Computed values

At the HSE06 ΔSCF on r2SCAN+rVV10 geometries level, a surface Si atom (bonded to 3 Si, and to Cl of the adsorbate; 0.3 Å below the adsorbate-free surface's top heavy atom) beside reacted SiH2Cl2 (split into ClH2Si (on Si) and Cl (on Si)) on bare Si(100) in the p(2×2) buckled-dimer reconstruction (coverage 0.85 per nm²) (remark: its lab check passed, but had no case like this; other products may be lower) shows a Si 2p3/2 binding energy (referenced to the vacuum level of the adsorbate-free surface, calibrated to one measured line) of 105.17 eV and a ΔEB(Si 2p3/2) relative to the substrate line of 0.87 eV.